Calculated properties

Calculations on the gas-phase dissociative ionization e⁻ + MoF5(hmds) → MoF4(hmds) + F⁺ + 2 e⁻ (hmds: bis(trimethylsilyl)amido) with B2GP-PLYP-D3(BJ)//ωB97X-D3(BJ) (remark: not checked against measurements) yield an Eth (thermochemical, 0 K) of 20.81 eV. Calculations on the ligand transfer Cl* + HBr → Br* + HCl, which hands Br to a top Hf atom (originally bonded to 4 O and 3 Cl) on Cl-terminated (-111) surface of monoclinic HfO2 with 9.2 Cl atoms per nm² (1.31 nm² cell) with ωB97M-V//r2SCAN+rVV10 (remark: r2SCAN+rVV10 missed its lab check on barriers; a far lower form of the product probably exists; a lower path may exist; includes the strain of a crowded layer) yield a transition-state energy relative to the adsorbed products of 1.72 eV. With HSE, we obtain for the complex formed by Hf replacing Y and the O vacancy (HfY–VO) in cubic yttrium oxide (in its lowest form at each charge) (remark: not checked against measurements) a change in charged-state formation energy at EF = VBM, q = -1, hydrostatic ΔV/V = -1.5% of -2 meV, a change in charged-state formation energy at EF = VBM, q = -1, hydrostatic ΔV/V = +1.5% of -5 meV, a ΔEf at -2% biaxial strain in the (001) plane, lowest-energy defect orientation, q = -1, EF = E_VBM of -56 meV, a ΔEf at +2% biaxial strain in the (001) plane, lowest-energy defect orientation, q = -1, EF = E_VBM of -83 meV, a formation energy at -1% strain under [110] uniaxial stress relative to the unstrained crystal, charge state -1, energetically most favourable orientation, Fermi level at the valence band maximum of -45 meV and a formation energy at +1% strain under [110] uniaxial stress relative to the unstrained crystal, charge state -1, energetically most favourable orientation, Fermi level at the valence band maximum of -41 meV. With detailed balance with unit sticking on r2SCAN+rVV10//rev-vdW-DF2, we obtain for Si2H6 adsorbed on Ni/Si-terminated NiSi(010) (axes b < a < c) (remark: the same calculation in rev-vdW-DF2 missed its lab check on binding energies; an adsorbate has partly split) a log10 of the desorption rate constant in s⁻¹ at 200 °C of -0.8, a log10 of the desorption rate constant in s⁻¹ at 300 °C of 2.4 and a log10 of the desorption rate constant in s⁻¹ at 400 °C of 4.6. With DFT-LDA, we obtain for non-polar orthorhombic (Pbcn) HfO2 with Sc on 3.12% of the cation sites and V on 3.12% of the cation sites (stress-free, one quasi-random Hf30ScVO64 cell) (remark: not checked against measurements) a min(apc, bpc, cpc) of 4.868 Å, an intermediate pseudocubic lattice constant of 5.130 Å and a pseudocubic long-axis length of 5.635 Å. Calculations on the complex formed by Ca replacing Ga and the Ga vacancy (CaGa–VGa) in gallium nitride (GaN) (net spin 2 μB at charge +2 and 1 μB at charge +1) with HSE (remark: the same atoms are lower as another defect; such values missed their lab check) yield an emission FWHM at 0 K for electron capture in charge state +2 of 0.32 eV. With r2SCAN+rVV10, we obtain for the band of the Si-O stretch of OH bonded to Si (mixed with the bend of OH bonded to Si; antisymmetric Si-O stretch of OH bonded to Si; 5 modes per cell) at the reacting site before the step Si-O-H* + HfCl4 → Si-O-HfCl3* + HCl (earlier: SiCl4 binds at O-H and loses Cl as HCl, then H2O replaces the grafted group's Cl with OH, releasing HCl (three times)) on Q³ α-cristobalite SiO2(101) surface (4.9 SiOH nm⁻²) (1.6 nm² cell) an avg. bond length (stretching bonds) of 1.630 Å, a Cartesian interatomic force constant along the bond of 26.1 eV/Å² and a participation of the named motion in the band of 59 %. With r²SCAN, we obtain for an O atom (bonded to 2 In, 1 Ga and 1 Zn; to 1 In, 1 Ga and 1 Zn without the defect; 2.75 Å from the defect) at interstitial H (charge -1; as H on metal; nearest metals In at 1.8 Å, In at 2.0 Å, Zn at 2.4 Å, Zn at 2.7 Å and In at 3.2 Å) in amorphous In-Ga-Zn oxide (In:Ga:Zn = 2:1:2) (remark: not checked against measurements; a learned potential made the glass; usually not the lowest form at this charge; without the cell's charged background, about 0.2 eV higher per unit of positive charge; with the core hole its sign may differ) an initial-state O 1s binding energy relative to the average for oxygen in the defect-free film of -0.24 eV and a defect-induced initial-state shift in the O 1s binding energy of the same atom of 0.14 eV. Calculations on the aqueous cleavage of the Si-O bond of Si(OH)3-OB(OH)3⁻ (a cluster model of borosilicate glass) by two HF (3 further explicit waters, etchant at 1 mol/L, its parts already together, associative path) with LC-ωPBE-D3(BJ)/SMD//B3LYP-D4 (remark: this method missed its lab check) yield a Gibbs free energy of activation ΔG‡ at 25 °C for the greatest climb from the reactants or any previously reached minimum of 61.6 kJ mol⁻¹ and a log10 of the Eyring rate constant per bond (s⁻¹) at 25 °C and 1 M preassociated etchant of 2.0. With r2SCAN ΔSCF on r2SCAN+rVV10 geometries, we obtain for a C atom (in C6H19N3OTa; bonded to 3 H and N; one of 6 alike) of the adsorbed product of the step O-Ta(NMe2)4* + H2O → O-Ta(NMe2)3(OH)* + HNMe2 (earlier: Ta(NMe2)5 binds at O-H and loses NMe2 as HNMe2) on amorphous InGaZnO4 with 6.9 OH groups/nm² (coverage 0.86 per nm²) (remark: its lab check passed, but had no case like this; one small patch, and a learned potential made the glass; the surface is metastable, as it has a lower form; the product may have lower forms) a C 1s core ionization energy (relative to the vacuum level of the surface with no adsorbate, calibrated using one experimental peak) of 290.18 eV. Calculations on the gas-phase ligand exchange Sn(N(CH3)2)4 + SiH2Cl2 → Sn(N(CH3)2)3Cl + SiH2ClN(CH3)2 with transition-state theory with Eckart tunneling on r2SCAN-D4//ωB97X-D3(BJ) (remark: not checked against measurements; part of the path wasn't followed, so the barrier may be higher; a lower saddle may exist; overstated, as the saddle lies below the reactants) yield a log₁₀ of the rate coefficient in cm³ molecule⁻¹ s⁻¹ at 100 °C in the high-pressure limit of -15.7, a log₁₀ of the rate coefficient in cm³ molecule⁻¹ s⁻¹ at 200 °C in the high-pressure limit of -15.7, a log₁₀ of the rate coefficient in cm³ molecule⁻¹ s⁻¹ at 300 °C in the high-pressure limit of -15.7 and a log₁₀ of the rate coefficient in cm³ molecule⁻¹ s⁻¹ at 400 °C in the high-pressure limit of -15.6. With DFT-LDA, we obtain for NiAl (CsCl prototype) with Al replaced by Mn at the Σ5 [001](210) STGB (5.45 solute atoms per nm²) a μ(Mn solute) of 3.29 Bohr magnetons. With HSE, we obtain for the complex formed by Al replacing Si and Ti replacing Si (AlSi–TiSi) in β-silicon nitride [P63/m, hexagonal] (charge 0, spin 1/2, about C1 symmetry, nucleus: Ti with 4 N at 1.83 to 1.89 Å, part of the defect, 4.48 Å from the atom with the most spin) (remark: not checked against measurements) a CQ(⁴⁷Ti) of -22.3 MHz and a quadrupole asymmetry parameter of 0.86. Calculations on the neutral aqueous hydrolysis of Si(OH)3-F at the Si–F bond (2 further explicit waters, in pure water, an alternative to the lowest path found, associative path) with ωB97M-V/SMD//B3LYP-D4 (remark: this method missed its lab check) yield a Gibbs free energy of activation ΔG‡ at 25 °C for the greatest climb from the reactants or any previously reached minimum of 83.3 kJ mol⁻¹. Calculations on a surface Si atom (bonded to H and 3 Si; 2.9 Å below the adsorbate-free surface's top heavy atom) beside reacted HI (split into I (on Si) and H (on Si)) on Si(100)-(2×1):H,OH with one of each on every dimer and all OH along the same edge of the row (coverage 0.85 per nm²) with r2SCAN ΔSCF on r2SCAN+rVV10 geometries (remark: its lab check passed, but had no case like this; the surface is metastable, as it has a lower form; other products may be lower) yield a Si 2p3/2 core ionization energy (relative to the vacuum level of the surface with no adsorbate, calibrated using one experimental peak) of 103.56 eV, a binding energy offset of the silicon 2p3/2 photoemission peak from the substrate's own peak of -0.01 eV, an initial-state component of the Si 2p3/2 binding energy shift with respect to the substrate line of -0.19 eV and a final-state contribution to the Si 2p3/2 core-level shift relative to the substrate peak of 0.18 eV. Calculations on Si-N bond breaking by acid hydrolysis (H3O⁺ in water, Si3N4 cluster model SiF3-N(SiH3)2) (1 further explicit water, etchant at 1 mol/L, associative path) with DLPNO-CCSD(T)/CBS//B3LYP-D4 plus ωB97M-V/SMD solvation (remark: this method missed its lab check; with so few waters the separated reactants lie too high, so the etchant seems too reactive) yield a Gibbs energy ΔG of the post-reactive complex relative to the reactants at infinite separation (25 °C) of -13.5 kJ mol⁻¹. With GGA-PBEsol, we obtain for antipolar orthorhombic (Pbca) ZrO2 with S on 6.25% of the anion sites (stress-free, Zr32O60S4 cell) (remark: not checked against measurements) a relative energy with respect to the ferroelectric Pca2_1 phase of -26.7 meV per formula unit. Calculations on an O atom (bonded to 4 In; 3.31 Å from the defect) at an O vacancy (charge 0; the missing O was bonded to 4 In; nearest metals In at 1.5 Å, In at 2.2 Å, In at 2.2 Å, In at 2.5 Å and In at 3.7 Å) in a-InGaO (In:Ga = 3:1) with r²SCAN (remark: not checked against measurements; a learned potential made the glass; with the core hole its sign may differ) yield an initial-state O 1s binding energy relative to the average for oxygen in the defect-free film of 0.36 eV and a defect-induced initial-state shift in the O 1s binding energy of the same atom of 0.23 eV. With HSE06//r2SCAN+rVV10, we obtain for the reaction H2S(g) → S(surface) + H2(g) on initially unpassivated, dimerized germanium (100) in the buckled p(2×2) structure, after adsorbing 6.3 sulfur atoms per nm² (1.28 nm² cell) (remark: r2SCAN+rVV10 missed its lab check on metals; a rebuilt layer, which a real surface needn't reach) an average reaction energy from zero to this coverage of -0.74 eV. With r2SCAN on PBEsol geometries, we obtain for Ar randomly substituted for Ta in tantalum (Ta) [Im-3m, cubic] (6.0 per 100 lattice sites) (remark: many defects may have changed form on relaxing) an estimated relative weight of Ta states in the Fermi-level PDOS of 99 % and an estimated relative weight of Ar states in the Fermi-level PDOS of 1 %. Calculations on missing O atom with S added, near the boundary of amorphous SiO2 on amorphous InGaZnO4 (0.7 Å into the amorphous InGaZnO4 from interface 2) with TASK (remark: one site in one model; a metastable level in HSE06; the same calculation in HSE06 missed its lab check) yield a +2/+1 CTL referenced to the VBM of amorphous InGaZnO4 of 1.38 eV. Calculations on Ga-doped polar orthorhombic ZrO2 (Pca2₁) with Ga on 6.25% of cation sites and charge-compensating vacancies on 1.56% of O sites (clamped to the polar phase's (001) plane at -1% biaxial strain, in its own lowest orientation, one quasi-random Zr30Ga2O63 cell) with r2SCAN+rVV10 yield an effective coordination number around Ga of 5.1, an average length of bonds to Ga of 1.963 Å, an effective coordination number around Zr of 6.6, an average length of bonds to Zr of 2.133 Å, an effective coordination number around O of 3.3 and an average length of bonds to O of 2.122 Å. Calculations on an O atom (bonded to 2 Si at 1.60 to 1.61 Å with an angle of 148°; 4.8 Å from the defect's centre; 2.5 Å into the amorphous SiO2 from the interface) at an O vacancy (charge 0; 5.4 Å into the amorphous SiO2 from the interface) in a stack of SiO2 on (1-100) 4H-SiC with PBEsol ΔSCF on HSE06 geometries (remark: atoms' shifts narrowly missed their lab check; one small model of the interface) yield an EB − ⟨EB⟩ for O 1s (average taken inside the amorphous SiO2 without the defect) of -0.37 eV, an oxygen 1s chemical shift excluding final-state screening, referred to the average photoemission line inside the amorphous SiO2 film without the defect of -0.23 eV and an O 1s CLS, screening part (ref. mean line inside defect-free a-SiO2) of -0.14 eV. With rev-vdW-DF2, we obtain for BHCl2 adsorbed on Rh(100) a shortest interfacial Cl–Rh bond, adsorbate Cl to surface Rh of 2.46 Å, a shortest interfacial B–Rh bond, adsorbate B to surface Rh of 2.11 Å, a shortest interfacial H–Rh bond, adsorbate H to surface Rh of 1.67 Å, a max. Cl-B bond length (adsorbate) of 2.03 Å and an intra-adsorbate B–H bond length of 1.41 Å.